Calculated properties

[r2SCAN+U] Sr3Fe3TaSi2O14 (P321): shear modulus G = 37.4 GPa, modulus of elasticity in tension = 99.7 GPa, transverse contraction ratio = 0.33, density ρ = 4.79 g/cm^3, bulk modulus B = 97.1 GPa, AU = 0.51
[r2SCAN+U] NiBaO2 (Cmcm): shear modulus G = 30.9 GPa, modulus of elasticity in tension = 82.6 GPa, transverse contraction ratio = 0.34, density ρ = 6.03 g/cm^3, bulk modulus B = 84.0 GPa, AU = 2.7